Computed values

Ga4AlBAs6 (space group P3m1), -2% isotropic strain within the (11-20) plane; HSE06 hybrid DFT; perpendicular strain ε⊥ along the (11-20) normal: 1.120 %
BiCsSe2 (space group R-3m); r2SCAN meta-GGA; enthalpy of formation: -0.90 eV atom⁻¹
GeBi2S2Te2 (space group Pmm2), at 0.5 GPa; r2SCAN meta-GGA; lattice parameter a: 5.849 Å; b: 6.043 Å; unit-cell parameter c: 12.08 Å; mass per unit volume: 6.298 g/cm^3; average nearest-neighbor distance ⟨dNN⟩: 2.648 Å; minimum first-shell coordination distance d_min of S: 2.264 Å
CuFe3PtNi (space group Pm); DFT (PBEsol); calculated bandgap energy: 0.00 eV